First-principles data

H2O2-mediated Sn–O bond scission in the SnO2 model cluster Sn(OH)3-OSn(OH)3 in water without cleavage of the etchant's O–O bond, 1 M etchant, 3 extra explicit solvent waters, competing path to the lowest found, bond from metal to incoming group forms first; PBE0-D3(BJ)/SMD//B3LYP-D4 (remark: this method missed its lab check; rough, as a constrained structure stands in for a saddle; the metal has fewer neighbors than in many solids, so may react far more easily than its film; the metal may hold too few waters; ωB97M-V's barriers on metals are below measured ones; forms with a further bridge, which can be much lower, were left out); overall free-energy barrier ΔG‡ (25 °C, largest climb from the reactants or any earlier minimum): 44.4 kJ mol⁻¹
aqueous oxidation of the Si-H bond of SiH3-H by peracetic acid with HF, 3 extra explicit H2O, preassociated etchant at 1 mol/L, concerted oxidation; PBE0-D3(BJ)/SMD//B3LYP-D4 (remark: this method missed its lab check); overall free-energy barrier ΔG‡ (25 °C, largest climb from the reactants or any earlier minimum): 116.0 kJ mol⁻¹; log10 of the pseudo-first-order Eyring rate constant per bond in s⁻¹ at 25 °C and 1 mol/L preassociated etchant: -7.5
the aqueous cleavage of the Si-N bond of Si(NH2)3-NH2 (a cluster model of silicon nitride) by water, 1 further explicit water, in pure water, an alternative to the lowest path found, associative path; LC-ωPBE-D3(BJ)/SMD//B3LYP-D4 (remark: this method missed its lab check; ωB97M-V's Si-N barriers are far below those from measured etch rates); overall free-energy barrier ΔG‡ (25 °C, largest climb from the reactants or any earlier minimum): 91.3 kJ mol⁻¹
aqueous SiH3-GeH3 + HF + H3O⁺ reaction (Si–Ge cleavage, SiGe cluster model), reactants plus 3 explicit H2O, preformed etchant complex conc. 1 M, direct non-adduct route; r2SCAN-D4/SMD//B3LYP-D4 (remark: this method missed its lab check; ωB97M-V's barriers for Ge and SiGe are far above those from measured etch rates); overall free-energy barrier ΔG‡ (25 °C, largest climb from the reactants or any earlier minimum): 118.2 kJ mol⁻¹; log10 of the pseudo-first-order Eyring rate constant per bond in s⁻¹ at 25 °C and 1 mol/L preassociated etchant: -7.9
the aqueous oxidation of the Si-Si bond of SiH2F-SiH3 (a cluster model of silicon) by H2O2 with F⁻, 3 further explicit waters, etchant at 1 mol/L, its parts already together, multistep oxidation; r2SCAN-D4/SMD//B3LYP-D4 (remark: this method missed its lab check); maximum Gibbs energy rise from the reactants or any on- or off-path minimum to a later transition state at 25 °C: 40.3 kJ mol⁻¹; log10 of the pseudo-first-order Eyring rate constant per bond in s⁻¹ at 25 °C and 1 mol/L preassociated etchant: 5.7
cleavage of the Si–O bond by HF in water for the Si(OH)2F-OSi(OH)3 cluster model of SiO2, 1 further explicit water, 1 mol/L etchant, associative path other than the lowest one found; ωB97M-V/C-PCM//B3LYP-D4 (remark: this method missed its lab check); overall free-energy barrier ΔG‡ (25 °C, largest climb from the reactants or any earlier minimum): 65.1 kJ mol⁻¹
aqueous cleavage of the Ge-Ge bond of GeH2-Ge on an edge of a ten-atom cage cut from germanium and capped with H, as on a (100) face (a cluster model of germanium) by OH⁻, with 3 extra water molecules treated explicitly, 1 mol L⁻¹ etchant, direct pathway involving no adduct; LC-ωPBE-D3(BJ)/SMD//B3LYP-D4 (remark: this method missed its lab check; ωB97M-V's barriers for Ge and SiGe are far above those from measured etch rates); overall free-energy barrier ΔG‡ (25 °C, largest climb from the reactants or any earlier minimum): 128.0 kJ mol⁻¹; log10 of the pseudo-first-order Eyring rate constant per bond in s⁻¹ at 25 °C and 1 mol/L etchant: -9.6
cleavage by aqueous HF of the Hf–N bond in a HfF3-NH2 cluster modeling the oxidized surface of hafnium nitride, 3 additional explicit waters, etchant concentration 1 mol/L, via initial coordination of the entering group to the metal; DLPNO-CCSD(T)/CBS//B3LYP-D4 plus ωB97M-V/SMD solvation (remark: this method missed its lab check; the metal has fewer neighbors than in many solids, so may react far more easily than its film; the metal may hold too few waters; ωB97M-V's barriers on metals are below measured ones); overall free-energy barrier ΔG‡ (25 °C, largest climb from the reactants or any earlier minimum): 46.9 kJ mol⁻¹; log10 of the pseudo-first-order Eyring rate constant per bond in s⁻¹ at 25 °C and 1 mol/L etchant: 4.6
the aqueous cleavage of the Si-Si bond of Si(OH)3-SiF3 (a cluster model of silicon) by water, 3 further explicit waters, in pure water, associative path; LC-ωPBE-D3(BJ)/SMD//B3LYP-D4 (remark: this method missed its lab check); overall free-energy barrier ΔG‡ (25 °C, largest climb from the reactants or any earlier minimum): 65.6 kJ mol⁻¹; log10 k (Eyring, per bond, k in s⁻¹, 25 °C, pure water): 1.3
cleavage of the Ti–O bond by HCl in water for the Ti(OH)F2-OTi(OH)3 cluster model of TiO2, 1 M preassembled etchant plus 3 more explicit water molecules, initial binding of the incoming ligand at the metal, not the lowest channel identified; LC-ωPBE-D3(BJ)/SMD//B3LYP-D4 (remark: this method missed its lab check; the metal has fewer neighbors than in many solids, so may react far more easily than its film; the metal may hold too few waters; ωB97M-V's barriers on metals are below measured ones; forms with a further bridge, which can be much lower, were left out); overall free-energy barrier ΔG‡ (25 °C, largest climb from the reactants or any earlier minimum): 41.0 kJ mol⁻¹
aqueous cleavage of the Si-O bond of Si(OSiH3)2(O⁻)-OSiH3 (a cluster model of SiO2 in an alkali) by OH⁻, 1 M etchant, 3 more waters treated explicitly, associative channel; r2SCAN-D4/SMD//B3LYP-D4 (remark: this method missed its lab check; continuum solvation is poor at so high a charge); overall free-energy barrier ΔG‡ (25 °C, largest climb from the reactants or any earlier minimum): 70.9 kJ mol⁻¹; log10 of the pseudo-first-order Eyring rate constant per bond in s⁻¹ at 25 °C and 1 mol/L etchant: 0.4
wet-etch step in which aqueous F⁻ breaks the Si-Ge bond of the SiGe cluster model Si(GeH3)(OH)2-GeH3, cluster-continuum, 1 added explicit waters, etchant at 1 M, addition–elimination via an adduct; ωB97M-V/C-PCM//B3LYP-D4 (remark: this method missed its lab check; with so few waters the barrier may be far off; ωB97M-V's barriers for Ge and SiGe are far above those from measured etch rates); overall free-energy barrier ΔG‡ (25 °C, largest climb from the reactants or any earlier minimum): 24.9 kJ mol⁻¹; log10 of the pseudo-first-order Eyring rate constant per bond in s⁻¹ at 25 °C and 1 mol/L etchant: 8.4